## Ba2Y2Ag2SeS5 in Cm
DFT (PBEsol) results
volume: 24 Å³/atom